Calculated properties

Crystal & Space group & System & Theory & Remark & Result \\
\hline
γ-pentaniobium trisilicide & - & W_Si center, 8.33% W & PBEsol & doubtful: the cell may not be fully relaxed & density of states within about 0.4 eV of the Fermi level 0.725 states/eV per atom \\
HfIr9Sc2 & P4/mmm, no. 123 & neutral V_Sc center, 24-atom cell, from the pure elements & TM & doubtful: it includes the strain energy of another functional's geometry & formation energy 5.34 eV \\
(100)-oriented NiPtTiZn surface & I-4m2, no. 119 & 3.8 Å film & PBEsol & doubtful & work function 4.60 eV \\
ScIrGa & Pnma & Pb substituting for Ga, 1 in 8 & vdW-DF3-opt1 & doubtful: it includes the strain energy of another functional's geometry & substitution energy 1.61 eV \\